InGaZnO₄ (space group P2/m, monoclinic), aluminum–oxygen defect pair (Al_Zn–Oᵢ), Ga and Zn ordered in rows, charge +1, C1 symmetry, local vibrational mode: the 4th highest of 4, mostly of atoms other than the defect's O and Al / r2SCAN (remark: may lie within the host's longitudinal optical band) / share of the mode's kinetic energy (on an O 1.82 Å from the defect's Al, the higher in share of 2 such) 0.20 / share of the mode's kinetic energy (on a nearby O, the highest in share of 4 such) 0.09 / share of the mode's kinetic energy (on a nearby O, the 2nd highest in share of 4 such) 0.08 / share of the mode's kinetic energy (on a nearby O, the 3rd highest in share of 4 such) 0.07 / share of the mode's kinetic energy (on the defect's Al) 0.07 / share of the mode's kinetic energy (on an O 1.45 Å from the defect's O) 0.04